Simulation summary

formula; space group; system; method; remark; result
monoclinic Bi3InTa4O16; P2; -; derived from HSE06, and from the study of self-trapping (r2SCAN, with the carrier's self-interaction removed), with any spin-orbit correction; -; calculated band gap, with any spin-orbit shift, less the depth of the self-trapped hole's level 2.06 eV
orthorhombic Mg2Ag3Ga3; Pmmm; -; DFT-r2SCAN; -; calculated band gap 0.00 eV
triclinic Zr5Sn5O14; P1; -; r2SCAN+U+rVV10; -; calculated least direct gap 1.65 eV
cubic Mg3CdTe4; P-43m; -; r2SCAN+rVV10; -; "elongation of the equilibrium shape 1; flatness of the equilibrium shape 1; share of the equilibrium shape on its main form of face 95 %; mean surface energy of the equilibrium shape 0.45 J/m²; formation energy of a 5 nm particle -0.775 eV per atom; sphericity of the equilibrium shape 0.917"
kusachiite (Bi2CuO4); -; -; r2SCAN+U; -; net magnetic moment 0.00 μB per atom
trigonal NaLa12Ag3Ge4S28 (10-12) surface; P3; -; DFT-r2SCAN; perhaps lowered by a distortion; surface energy 0.70 J/m²
Ag2CdO4; I41/amd; -; HISS; -; "calculated band gap by HISS 2.69 eV; calculated excess of the least direct gap over the band gap by HISS 0.30 eV"
rhombohedral Ba2Cu2Ga (0001) surface; R-3m; -; RPBE; -; adsorption energy of H by RPBE -0.48 eV
tetragonal Hg3ZnTe4; I-42m; -; the study of doping limits (r2SCAN, against HSE06's band edges); -; "n-type doping limit below the conduction-band bottom -0.50 eV; p-type doping limit above the valence-band top -0.39 eV"
rhombohedral Pt4Ag (01-15) surface; R-3m; -; DFT-r2SCAN; -; work function 5.42 eV
tetragonal PrNiSb2; P4/nmm; -; DFT-r2SCAN; -; formation energy -0.81 eV per atom
monoclinic Y2Bi2O7; P2_1; neutral missing oxygen atom; DFT-r2SCAN; -; change of the net moment by a vacancy 0.00 μB